DFT-PBEsol gives the Si_Cu substitutional defect at the Σ5(310)[001] STGB in fcc Cu (one Si atom per 0.20 nm² of boundary, pulled along its normal at 0 K with the lateral lattice held, 40-site bicrystal 3.6 Å across at its narrowest with boundaries 12 Å apart, strain counted from the clean bicrystal's length, tension positive) (remark: not fully relaxed) a normal stress under 15% tensile strain of 11.1 GPa.